## Ga2Te2BrI (Cm), neutral Te-on-I antisite, 36-atom cell, from the pure elements
rVV10 results
defect formation enthalpy ΔH$_f$: 1.77 eV

## In1 Pd5 Sc6 (C2/m, No. 12), neutral Va$_{Pd}$ (site 1 of 3), 24 atoms per supercell
r2SCAN+SOC results
DOS near E$_F$ (about ±0.4 eV): 0.669 states/eV per atom